crystal & space group & system & functional & remark & result \\
\hline
thermal ALD of NiSi2 on Si-terminated NiSi2(111) from NiCl2, then Si3H8 & - & doses: 10 Pa for 2 s then 100 Pa for 10 s, with 5 s purges & a mean-field microkinetic model on RPBE//rev-vdW-DF2 (worse than guessing on published processes) & this model missed its lab check; growth may be false or begin too cold, as the functionals may put it too far downhill; growth from the precursor alone may be false; some by-products' volatility is assumed; saturation is unsure, as dense layers rebuild the surface; no growth of NiSi2; not yet steady & net Ni GPC at 300 °C 0.00 atoms/nm²; net Si GPC at 300 °C 0.00 atoms/nm² \\
zinc blende GaN co-doped with 16.7% Be and 16.7% Si on the cation sites & - & stress-free, one quasi-random Ga32Be8Si8N48 cell & r2SCAN+rVV10 & - & effective coordination number of nitrogen 3.8; average bond length of N 1.866 Å \\
amorphous HfO$_{2}$/amorphous In$_{2}$O$_{3}$ heterostructure & - & O vacancy with 2 N in place of 2 O beside it (charge +3; spin moment 1 μB; 1.0 Å into the amorphous In2O3 from the interface; nearest its centre are O at 1.7 Å, In at 1.8 Å and Hf at 2.2 Å) in a stack & PBEsol on HSE06 geometries & atoms' shifts narrowly missed their lab check; one small model of the interface; includes a wider rearrangement of the stack; an unsure alignment; atoms move off their sites; the defect has rebonded away from its first site & defect-induced initial-state ΔE$_{B}$(O 1s) for one atom at a distance of 3.5 Å from the defect center 0.36 eV; defect-induced initial-state ΔE$_{B}$(In 3d) for one atom at a distance of 3.5 Å from the defect center 0.46 eV; initial-state O 1s CLS due to the defect, average of 2 atoms at r = 3.7 Å from the defect center, the 3rd highest of 3 sets at that distance 0.17 eV; defect-induced chemical shift of the oxygen 1s binding energy (initial state, one atom, 2nd highest value among 3 environments at 3.7 Å from the defect centre) 0.38 eV; initial-state O 1s BE shift due to the defect for the atom with the highest of 3 distinct values 3.7 Å from its center 0.67 eV; defect-induced initial-state ΔE$_{B}$(O 1s) for one atom at a distance of 4.0 Å from the defect center 2.47 eV \\
a-In-Ga-O (cation ratio In:Ga = 1:1) & - & O atom (bonded to 3 In and 1 Ga; 3.15 Å from the defect) at an O vacancy with one H 3.4 Å away (charge -1; as H on metal; the missing O was bonded to 3 In and 1 Ga; the metals nearest to the vacant site are In at 1.5 Å, In at 2.0 Å, Ga at 2.2 Å, In at 3.3 Å and Ga at 3.6 Å) & r2SCAN & such values missed their lab check; a learned potential made the glass; metals trap two of the electrons, and in HSE06 such forms are almost never as stable as charge +1 & C_Q (e²qQ/h) of ¹⁷O 2.34 MHz; electric field gradient asymmetry parameter 0.48 \\
m-hafnium oxide & - & Br incorporated on the O sublattice, charge +2, spin 1/2, on the O site with 3 Hf at a mean 2.08 Å, about C1 symmetry, nucleus: O with 3 Hf at 2.08 to 2.14 Å, 5.29 Å from the atom with the most spin & PBEsol on HSE06 geometries & this charge is never the stable one & Fermi contact hyperfine coupling a$_{iso}$ of ¹⁷O -4.02 MHz; ¹⁷O anisotropic HFCC A$_{aniso}$ (A∥ = A$_{iso}$ + 2A_aniso) -4.77 MHz; nuclear quadrupole coupling constant of ¹⁷O 1.96 MHz; local spin population from Voronoi analysis 0.032 electrons \\
a-In-Zn-O (cation ratio In:Zn = 1:2) & - & O atom (bonded to 1 In and 3 Zn at 1.93 to 2.21 Å), defect-free, quenched sample 7 & LAK on r2SCAN geometries & such values missed their lab check; a learned potential made the glass & C_Q (e²qQ/h) of ¹⁷O -1.23 MHz \\
amorphous In-Ga-Zn oxide (In:Ga:Zn = 1:3:2) & - & O atom (bonded to 1 In and 2 Ga; 3.19 Å from the defect) at an O vacancy (charge +2; the missing O was bonded to 1 In and 2 Ga; nearest metals In at 2.2 Å, Ga at 2.4 Å, Ga at 2.8 Å, Ga at 2.9 Å and Zn at 3.0 Å) & LAK on r2SCAN geometries & such values missed their lab check; a learned potential made the glass & C_Q (e²qQ/h) of ¹⁷O 3.58 MHz \\
B1 magnesium oxide & - & B incorporated on the Mg sublattice paired with Ti incorporated on the Mg sublattice, charge +3 & r2SCAN & - & average net Bader charge of 2 oxygen atoms at a distance of 3.6 Å from the defect centre -1.56 e; Bader effective charge of an individual Mg atom at a distance of 4.2 Å from the defect center 1.66 e; Bader effective charge of an individual O atom at a distance of 4.4 Å from the defect center -1.66 e \\
H-terminated Ge(100)-(2×1) (one H per dimer atom) & - & etch step (*Ge)2Ge(OH)2 + H2O(g) + H2O(g) → (*Ge)Ge(OH)3 + *GeH + H2O(g) (H2O breaking the Ge-Ge back bond, with a second H2O as the proton's relay; once the site has reacted with 1 H2O), 1.28 nm² cell & HSE06-D3(BJ)//r2SCAN+rVV10 & its k-points omit Γ, so the gap may be too wide & vacuum-aligned lowest unoccupied level of the product slab, free of gaseous products -3.23 eV \\
Ru (ruthenium) & P6$_{3}$/mmc & S–vacancy complex, vacancies in equilibrium, under 1 bar of S2, if no compound forms & RPBE on rescaled r2SCAN geometries & not checked against measurements & log10 of the sulfur solubility (atoms per host atom) at 100 °C -23.1; log10 of the sulfur solubility (atoms per host atom) at 400 °C -14.3; log10 of the sulfur solubility (atoms per host atom) at 800 °C -10.2 \\
GaAs(110), with one OH on each top Ga and one H on each top As & - & recoil ejection of AsH from the surface, kick along the outward normal to the group AsH as a whole, which has 3 As-Ga bonds to the surface and whose As lies 2.08 Å below the highest atom, 1.35 nm² cell at 0 K & r2SCAN+rVV10 on r2SCAN geometries & not checked against measurements & frozen-geometry removal energy E$_{rem}$ of neutral AsH 5.56 eV \\
the reaction Rh(MeCp)(chd)* → Rh(cyclo[C(CH2)CHCHCHCH])(chd)* + H* on Rh(111) precovered with 1.3 (MeCp) per nm² & - & 1.57 nm² cell, chd: 1,3-cyclohexadiene & r2SCAN+rVV10//rev-vdW-DF2 & the same calculation in rev-vdW-DF2 missed its lab check on clean surfaces' barriers; the slab's lower magnetic state isn't used & activation barrier relative to the adsorbed reactant 0.36 eV; coverage-induced shift of the transition-state energy from its clean-surface value, both relative to the gas phase 0.45 eV \\
TaN (tantalum nitride) & Fm$\bar{3}$m & freestanding 3.08-nm-thick (100)-oriented thin film, 14 atomic layers, 300 K, current along [011], by projection on atomic spheres & r2SCAN & partly reconstructed from the ideal cut & ballistic conductance projected onto layer 1 from the top (Ta + N), normalized to the total 6.7 %; ballistic conductance projected onto layer 2 from the top (Ta + N), normalized to the total 7.2 %; ballistic conductance projected onto layer 3 from the top (Ta + N), normalized to the total 7.4 %; ballistic conductance projected onto layer 4 from the top (Ta + N), normalized to the total 7.1 %; ballistic conductance projected onto layer 5 from the top (Ta + N), normalized to the total 7.3 %; ballistic conductance projected onto layer 6 from the top (Ta + N), normalized to the total 7.2 % \\
cubic yttrium oxide & Ia$\bar{3}$ & vanadium incorporated on the Y sublattice, on the Y site with 6 O neighbours at a mean 2.28 Å, net spin 1 μB at charge +1 and 2 μB at charge 0 & r2SCAN & this method missed its lab check & ε(1+/0) − E$_{v}$ 2.22 eV; E$_{c}$ − ε(1+/0) 2.45 eV \\
amorphous oxide with a metal composition of In:Ga:Zn = 3:2:1 & - & O atom (bonded to 2 In and 1 Ga; 2.43 Å from the defect) at an O vacancy holding two H (charge 0; as two H on metals; the missing O was bonded to 2 In and 2 Ga; nearest metals Ga at 1.6 Å, Ga at 1.9 Å, In at 2.9 Å, In at 3.4 Å and In at 3.5 Å) & r2SCAN & such values missed their lab check; a learned potential made the glass; includes a lasting rearrangement of the glass & C_Q (e²qQ/h) of ¹⁷O 5.86 MHz; electric field gradient asymmetry parameter 0.20 \\
IrO2 & P42/mnm & Mo migration by the vacancy mechanism, on Ir's site, paired with a vacancy of Ir, rich limits set by the pure elements or spontaneous vacancies, ignoring other compounds & RPBE on r2SCAN geometries & the same calculation in r2SCAN missed its lab check; a lower path may be missing; diffusion in real samples may be far faster & activation energy of diffusion with equilibrium vacancies, Ir-rich 5.50 eV; activation energy of diffusion with equilibrium vacancies, O-rich 3.68 eV \\
hexagonal La$_{2}$O$_{3}$(0001) hydroxylated to 10.0 OH groups/nm² & - & surface O atom (bonded to 3 La, and to Zr of the adsorbate; 0.3 Å below the adsorbate-free surface's top heavy atom) beside the adsorbed product of the step O-Zr(NEtMe)3* + H2O → O-Zr(NEtMe)2(OH)* + HNEtMe (earlier: Zr(NEtMe)4 binds at O-H and loses NEtMe as HNEtMe), coverage 0.83 per nm² & r2SCAN+rVV10 & one of several forms of this termination; the surface is metastable, as it has a lower form; the product may have lower forms & O-La bond length (min) 2.57 Å; d$_{max}$(O–La) 2.69 Å; oxygen–zirconium bond distance to the adsorbate 1.91 Å \\
Cl_i in a-In-Ga-Zn-O (In:Ga:Zn = 5:1:3) & - & mean over sites & r2SCAN + transition-state theory & a learned potential made the glass; not checked against measurements; a lower hop is often missed; one hop doesn't show how mobile it is & log₁₀(k/s⁻¹) for the lowest-barrier Cl hop to another site, q = -1, 100 °C -6.5; log₁₀(k/s⁻¹) for the lowest-barrier Cl hop to another site, q = -1, 250 °C -0.8; log₁₀(k/s⁻¹) for the lowest-barrier Cl hop to another site, q = -1, 400 °C 2.4 \\
amorphous oxide with a metal composition of In:Ga:Zn = 1:2:1 & - & Ga atom (bonded to 4 O at 1.81 to 1.92 Å), defect-free, quenched sample 5 & LAK on r2SCAN geometries & such values missed their lab check; a learned potential made the glass & gallium-71 quadrupolar coupling C_Q -12.1 MHz \\
adsorbed Al(CH$_{3}$)ClI → adsorbed Al(CH$_{3}$)I + adsorbed Cl on θ-CuAl$_{2}$(101) with Al/Cu termination & - & - & optB88-vdW//rev-vdW-DF2 & the same calculation in rev-vdW-DF2 missed its lab check; the top lies below the separated reactants or products & activation barrier relative to the adsorbed reactant 0.05 eV; apparent activation energy relative to the gas-phase reactant -1.55 eV \\
NbP & I41md & free-standing 0.66 nm thick (112) film, 6 atomic layers, unlike faces with the top one Nb-terminated, with 3.4 F atoms/nm² adsorbed in an ordered layer on the top face, 300 K, current along [11-1] & PBEsol on rescaled r2SCAN geometries & not checked against measurements; functionals differ widely on its moments & ballistic conductance normalised to width 2.53 G₀/nm; Sharvin conductance per unit cross section G$_{Sh}$/A 0.301 ×10¹⁵ S/m²; ballistic conductance per unit area relative to bulk 7.84; conductivity relative to bulk at the same constant relaxation time 4.45; ballistic conductance relative to the clean film along the same crystal direction 0.743 \\
Co(0001) at a terrace loading of 7.1 Cl/nm² & - & etch step *CoCl2 + *Cl → CoCl3(g) (the Co is an adatom, and takes Cl from the terrace), 0.84 nm² cell & rev-vdW-DF2//r2SCAN+rVV10 & not checked against measurements & activation energy E$_{a}$ 0.22 eV \\
(101) surface of α-cristobalite SiO$_{2}$ with 4.9 Q³ silanols per nm² & - & reaction O-SiF3* + H2O → O-SiF2(OH)* + HF (co-reactant's ligand exchange; following O-H* + SiF4 → O-SiF3* + HF; the grafted Si is bonded to one O of the surface), 1.63 nm² cell & transition-state theory on RPBE//r2SCAN+rVV10 & r2SCAN+rVV10 missed its lab check on barriers; a higher saddle may lie on the way & log10 reaction rate (s⁻¹ per free site, from the gas, 1 Torr, 100 °C) -9.1; log10 reaction rate (s⁻¹ per free site, from the gas, 1 Torr, 200 °C) -7.1; log10 reaction rate (s⁻¹ per free site, from the gas, 1 Torr, 300 °C) -5.8; log10 reaction rate (s⁻¹ per free site, from the gas, 1 Torr, 400 °C) -4.9; common logarithm of the rate coefficient in s⁻¹ for reaction from the adsorbed state at T = 100 °C -2.6; common logarithm of the rate coefficient in s⁻¹ for reaction from the adsorbed state at T = 200 °C 0.2 \\
the reaction SiH3F* → SiH2F* + H* on Co/Si-terminated CoSi2(110) & - & - & harmonic transition-state theory on optB88-vdW//rev-vdW-DF2 & the same calculation in rev-vdW-DF2 missed its lab check on barriers; it probably has a faster way to split; a reactant or product has no intact minimum & log10 k$_{b}$ (s⁻¹ per site, unit coverages) at 300 °C 2.8 \\